Calculated properties

Crystal; Space group; Theory; Remark; min. optical phonon freq. at Γ (imag. as negative) [cm⁻¹]
Ag3Ga2; No. 12; GGA-PBEsol; -; -57.40
Ti2TaNbCu2Al10; No. 139; GGA-PBEsol; -; 55.14
TaVGe; P-62m; PET-OMat-S (machine-learned potential); -; 84.66
Zr2CoNiSb2; P-4m2; GGA-PBEsol; -; 93.70
UPO; No. 129; r²SCAN; doubtful; 84.48
BaWSe3; No. 221; PET-OMat-S (machine-learned potential); -; -34.32
Ba2HfTaO6; No. 123; MACE-MPA-0 (machine-learned potential); -; 75.74
CsHg2AlTe4; No. 23; PET-OMat-S (machine-learned potential); -; 15.26